Simulation summary

| Crystal | Space group | System | Theory | Remark | Result |
|---|---|---|---|---|---|
| self-diffusion of Ru along the hcp-Ru (11-22)/[1-100] symmetric tilt GB | - | - | PBEsol | the same calculation in r2SCAN missed its lab check | activation enthalpy of diffusion in the [1-100] direction, including any defect formation enthalpy 4.46 eV; activation enthalpy of diffusion in the [11-2-3] direction, including any defect formation enthalpy 3.64 eV; activation energy in the easiest direction minus the bulk value -1.93 eV |
| gas-phase reaction ZnH(NEtMe) → ZnH2 + MeN=CHMe | - | - | r2SCAN-D4//PBE0-D3(BJ) | not checked against measurements | ΔH^‡(298 K), single step 148.9 kJ/mol |
| bcc W(100) with a single S adatom per supercell | - | lateral cell area of 161 Å² | PBEsol + Boltzmann transport | the same calculation in r2SCAN missed its lab check; the bare face reconstructs in this cell | degree of diffuse electron scattering, 1 - p (0 when purely specular) 0.624; resistivity increase due to surface scattering times film thickness, per surface, for thick films 10.80 μΩ cm nm; diffuse scattering cross-section per defect, σ_diff 23.3 Å²; ρt (defective) − ρt (clean), scaled to an areal defect density of 1 nm⁻² 4.04 μΩ cm nm |
| 3C-SiC | - | fluorine at the carbon position, 3C polytype, charge +2, spin 1/2, about C3v symmetry, nucleus: Si with 1 F at 1.82 Å and 3 C at 1.83 Å, 3.54 Å from the atom with the most spin | DD-PBE0 on HSE06 geometries | probably depends on the cell's size; the isotropic part lacks core polarization | ²⁹Si Fermi contact term -6.77 MHz; anisotropic ²⁹Si hyperfine constant b (A∥ = a + 2b) -5.46 MHz |
| Co | Fm-3m | interstitial C, ferromagnetic, most stable site, C next to 6 Co, C taken from diamond | r2SCAN on rescaled RPBE geometries | the same calculation in RPBE missed its lab check on heats of solution; this functional tends to overestimate metals' moments | E_sol (no ZPE) 1.58 eV |
| (21-30)-plane 180° domain wall of wz-ZnO | - | IDB* model, kink interval 2½ cells, step mechanism: kink motion, biaxial strain (in the plane perpendicular to the polarization axis): -3% | PBEsol | not checked against measurements | σDW 220 mJ/m²; Peierls barrier of the domain wall per unit area 128.0 mJ/m²; polarization difference across the domain wall 197.4 μC/cm2 |
| a-Al2O3 with 7.2 F atoms/nm² | - | etch step *AlF2 + *O + HF(g) + H2O(g) → *AlF2-F + *O-H + H2O(g) (HF splitting its H-F bond over AlF2 and O, with H2O as the proton's relay), initial bonded neighbors of the site's Al atom: F 1.65 Å, F 1.72 Å, O 1.79 Å, O 1.82 Å, 1.11 nm² slab cell | rev-vdW-DF2//r2SCAN+rVV10 | not checked against measurements; one patch of a glass that a learned potential made; one site of one small amorphous model; other bonds change too; the surface is metastable, as it has a lower form | relative energy of the separated products (separated reactants = 0) -0.59 eV; ΔE on going from isolated reactants to isolated products at the preferred site among those tested -1.85 eV; reaction energy before product desorption (relative to isolated reactants) -1.56 eV |
| amorphous SiO2 surface with an OH density of 4.1 nm⁻² | - | reaction O-H* + AlMe2(OiPr) → O-AlMe(OiPr)* + CH4 (first ligand exchange), 1.45 nm² surface cell | r2SCAN+rVV10 | one patch of a glass that a learned potential made; the reference surface relaxed to a lower form | transition-state Bader charge of the reacting Al atom 2.48 e; transition-state Bader charge of the reacting C atom -0.73 e |
| clean Mo(110) surface | - | inhibitor layer of 2,2,6,6-tetramethyl-3,5-heptanedione (enol) (bound by Hthd → C11H19O2* + ½ H2), 1.54 nm² supercell | RPBE//r2SCAN+rVV10 | r2SCAN+rVV10 missed its lab check on layers' densities and losses | saturated surface coverage, with filling stopped when sites run out or the energy gain per further molecule is more than 2.0 eV below that of the first 1.3 molecules per nm² |
| a-In–Ga–Zn–O with cation ratio In:Ga:Zn = 1:2:1 | - | In atom (bonded to 5 O; to 6 O without the defect; 2.55 Å from the defect) at an O vacancy holding one H (charge -1; as H on metal; the missing O was bonded to 3 In and 1 Ga; nearest metals Ga at 2.3 Å, In at 2.3 Å, In at 2.4 Å, In at 2.5 Å and Zn at 3.1 Å) | HSE06 on r2SCAN geometries | such values missed their lab check, which had only other elements; a learned potential made the glass; it may ionize in a larger cell; metals trap two of the electrons, and in HSE06 such forms are almost never as stable as charge +1; includes a lasting rearrangement of the glass | quadrupole coupling constant C_Q of ¹¹⁵In 171 MHz |
| β-phase ZrF4(-111) | - | reaction Zr* + F* + SiBr4(g) → ZrBr* + SiFBr3(g) at a top Zr atom (originally bonded to 6 F), 1.80 nm² surface cell | RPBE//r2SCAN+rVV10 | not checked against measurements | ΔE_uptake of the ligand -0.08 eV |
| monoclinic Ga1 In1 O4 Zn1 | P2/m, monoclinic | tin at the gallium position neighboring an oxygen vacancy defect, cation-ordered structure, O site coordinated by 2 Ga + 2 Zn (mean distance 1.99 Å), total magnetic moment 1 μB for q = +2 and 0 μB for q = +1 | DD-r2SCAN | one charge is never the lowest (negative U); the pair isn't bound at some charges | total mass-weighted distortion ΔQ (+2/+1) 3.99 amu^½ Å; max. atomic displacement, +2/+1 0.24 Å |
| diffusion of the Si vacancy along the coincidence interface of tetragonal WSi2(110) with Ti-terminated TiN(111) | - | 4:9 supercell match, relative rotation 0.2°, with the strain (1.2% and 0.4%) applied to TiN | r²SCAN | this method missed its lab check; an idealized interface | energy barrier to migration along [-111] 1.79 eV; migration energy barrier for the in-plane direction perpendicular to [-111] 1.79 eV; migration barrier along the easiest direction, referenced to bulk 1.11 eV; migration barrier in the easiest direction minus the bulk's, plus the segregation energy -0.03 eV |
| the gas-phase dissociative electron attachment e⁻ + TiF(OH) → TiF + OH⁻ | - | - | PBE0-D3(BJ)//ωB97X-D3(BJ) | not checked against measurements | 0 K thermochemical limit for the reaction 3.50 eV |
| gas-phase dissociative ionization e⁻ + SiH2(nPr) → SiH2⁺ + nPr + 2 e⁻ | - | - | CCSD(T)//ωB97X-D3(BJ) | not checked against measurements | 0 K thermochemical limit for the reaction 11.70 eV |
| Mg1 O1 | - | - | LDA | this method missed its lab check; r2SCAN+rVV10 misses the rise in permittivity seen in real (Be,Mg)O films | static dielectric constant (at 0 K) 9.4 |